Computed values

crystal & system & method & remark & result \\
\hline
near-interface N_O plus H in an a-SiO₂/a-InGaZnO₄ stack & 6.5 Å deep in a-InGaZnO₄, measured from interface 1 & hybrid DFT (HSE06) & one site in one model; the glass itself may hold the carrier; the passivant doesn't stay bonded at the defect; includes a wider rearrangement of the stack; an unsure charge correction; this method missed its lab check & thermodynamic transition level ε(+6/+5) relative to the valence band maximum of amorphous InGaZnO₄ 1.94 eV; thermodynamic transition level ε(+5/0) relative to the valence band maximum of amorphous InGaZnO₄ 2.21 eV \\
defect complex of an oxygen vacancy and an added nitrogen atom near the a-Al₂O₃/a-InGaZnO₄ heterointerface & 0.7 Å deep in a-InGaZnO₄, measured from interface 2 & DFT (r2SCAN) & one site in one model; the glass itself may hold the carrier; the passivant doesn't stay bonded at the defect; includes a wider rearrangement of the stack; an unsure charge correction; its depth differs with its charge; the same calculation in HSE06 missed its lab check & thermodynamic transition level ε(+5/+1) relative to the valence band maximum of amorphous InGaZnO₄ 0.81 eV \\
interstitial O near the interface of amorphous HfO2 on amorphous InGaZnO4 & 0.8 Å into the amorphous HfO2 from interface 2, bonded to 1 Hf + 1 In + 1 O at charge 0, bonded to 3 Hf + 1 In at charge -2 & HISS & one site in one model; a metastable level in HSE06; the same calculation in HSE06 missed its lab check & thermodynamic transition level ε(0/-1) relative to the valence band maximum of amorphous InGaZnO₄ 3.04 eV \\